Computed values

r2SCAN, with faces that PET-OMat relaxed and DFT didn't gives PbFCl-type NpOCl (face: (0 0 1)) an E_form (5 nm NP, MLFF-only slab relaxation) of -3.119 eV/atom.
r2SCAN, with faces that PET-OMat relaxed and DFT didn't predicts that GdOBr [No. 187] (face: (0 0 1)) has an E_form (5 nm NP, MLFF-only slab relaxation) of -2.894 eV/atom.
r2SCAN, with faces that PET-OMat relaxed and DFT didn't gives RbTa(BO3)2 [No. 148] an E_form (5 nm NP, MLFF-only slab relaxation) of -2.702 eV/atom.
r2SCAN, with faces that PET-OMat relaxed and DFT didn't predicts that Hf2Tl2B [P-3m1] (face: (0 0 1)) has an E_form (5 nm NP, MLFF-only slab relaxation) of -0.173 eV/atom.
r2SCAN+rVV10, with faces that PET-OMat relaxed and DFT didn't predicts that ZrZn [Pm-3m] has an E_form (5 nm NP, MLFF-only slab relaxation) of -0.108 eV/atom.
r2SCAN, with faces that PET-OMat relaxed and DFT didn't gives Pt2Ga3 [No. 164] an E_form (5 nm NP, MLFF-only slab relaxation) of -0.537 eV/atom.
r2SCAN, with faces that PET-OMat relaxed and DFT didn't gives scheelite CaWO4 an E_form (5 nm NP, MLFF-only slab relaxation) of -2.824 eV/atom.
r2SCAN+rVV10, with faces that PET-OMat relaxed and DFT didn't predicts that ScGeTe [No. 139] has an E_form (5 nm NP, MLFF-only slab relaxation) of -0.800 eV/atom.
r2SCAN, with faces that PET-OMat relaxed and DFT didn't gives tetragonal LaVO4 [I41/amd] an E_form (5 nm NP, MLFF-only slab relaxation) of -3.215 eV/atom.
BEEF-vdW, with faces that PET-OMat relaxed and DFT didn't predicts that 2H-YCuO2 [P63/mmc] has an E_form (5 nm NP, MLFF-only slab relaxation) of -2.327 eV/atom.
r2SCAN, with faces that PET-OMat relaxed and DFT didn't predicts that LiCa [No. 221] (face: (1 0 0)) has an E_form (5 nm NP, MLFF-only slab relaxation) of 0.107 eV/atom.
r2SCAN, with faces that PET-OMat relaxed and DFT didn't predicts that CsGdO2 [No. 160] has an E_form (5 nm NP, MLFF-only slab relaxation) of -2.746 eV/atom.
r2SCAN, with faces that PET-OMat relaxed and DFT didn't predicts that LaOSe [Cmce] has an E_form (5 nm NP, MLFF-only slab relaxation) of -2.755 eV/atom.